{"compound": "ordered Rb0.5Li0.5Br", "space_group": "No. 71", "method": "r²SCAN", "calculated band gap [eV]": 4.90}
{"compound": "alpha-TiAu", "system": "(100) face, 9.9 Å slab", "method": "HSE", "calculated band gap [eV]": 0.00}
{"compound": "Y3ScIn4", "system": "(110) slab, thickness: approx. 10 Å", "method": "GAM", "calculated band gap [eV]": 0.00}
{"compound": "Zr3Ti3SiAs2", "space_group": "No. 189", "system": "(10-10) face, 6.0 Å slab", "method": "r²SCAN+SOC", "calculated band gap [eV]": 0.00}
{"compound": "SrAg2GaSi", "space_group": "No. 107", "system": "(100) face, 4.4 Å slab", "method": "HSE", "calculated band gap [eV]": 0.00}
{"compound": "ordered Hf0.5Zr0.5S1.5Se0.5", "space_group": "No. 12", "system": "atomically thin sheet, 1-layer", "method": "HSE06+D3", "calculated band gap [eV]": 1.57}
{"compound": "BaSr2Ga2Si2", "system": "(010) film, about 12 Å thick (on the ordered crystal's own axes)", "method": "HSE", "calculated band gap [eV]": 0.00}
{"compound": "Ti2Ag", "space_group": "No. 139", "system": "(101) face, 8.4 Å slab", "method": "HISS", "calculated band gap [eV]": 0.00}
{"compound": "NbV2S6", "space_group": "Cm", "method": "HSE06+D3(BJ)", "remark": "doubtful", "calculated band gap [eV]": 0.23}
{"compound": "SrMgAg", "space_group": "No. 62", "system": "(001) face, 8.8 Å slab", "method": "HSEsol", "calculated band gap [eV]": 0.00}
{"compound": "MoW3Cr9", "space_group": "R3m", "method": "HSEsol", "calculated band gap [eV]": 0.00}
{"compound": "Y2Fe3Al", "space_group": "No. 194", "system": "(10-10) face, 4.5 Å slab", "method": "PBEsol+DMFT", "calculated band gap [eV]": 0.00}